[PBEsol] LaZnAsN (P63mc), point defect V_{N}×, vs. pure elements, 32 atoms/cell: defect formation enthalpy ΔHf = -1.05 eV
[r2SCAN] Sn3Si7 (Imm2), point defect V_{Sn}× (site 1 of 3), supercell of 30 atoms, under tin-rich conditions: defect formation enthalpy ΔHf = 0.22 eV
[LDA] Zr3PbO8 (I-42m), point defect V_{Zr}× (4-fold site), vs. pure elements, 24 atoms/cell (remark: doubtful: it includes the strain energy of another functional's geometry): defect formation enthalpy ΔHf = 17.45 eV
[r2SCAN+D3(BJ)-ATM] MgCu2Zn4 (I4/mmm), point defect V_{Cu}×, vs. pure elements, 28 atoms/cell: defect formation enthalpy ΔHf = 1.18 eV